When Ir on the Nb site (Ir_Nb) in B-Nb2O5 is calculated with DFT (r2SCAN), the distance from the Ir atom to its nearest neighbour, O (charge +4) is 1.78 Å, the displacement of the Ir atom from the lattice site (charge +4) is 0.22 Å, the distance from the Ir atom to its nearest neighbour, O (charge +3) is 1.81 Å, the displacement of the Ir atom from the lattice site (charge +3) is 0.21 Å, the distance from the Ir atom to its nearest neighbour, O (charge +2) is 1.80 Å and the displacement of the Ir atom from the lattice site (charge +2) is 0.19 Å.

When Ir on the Al site (Ir_Al) in MgAl2O4 spinel (Fd-3m) is calculated with DD-RSH-CAM (remark: this charge state isn't settled), the distance from the Ir atom to its nearest neighbour, O (charge +4) is 1.89 Å, the displacement of the Ir atom from the lattice site (charge +4) is 0.00 Å, the distance from the Ir atom to its nearest neighbour, O (charge +3) is 1.89 Å, the displacement of the Ir atom from the lattice site (charge +3) is 0.00 Å, the distance from the Ir atom to its nearest neighbour, O (charge +2) is 1.89 Å and the displacement of the Ir atom from the lattice site (charge +2) is 0.00 Å.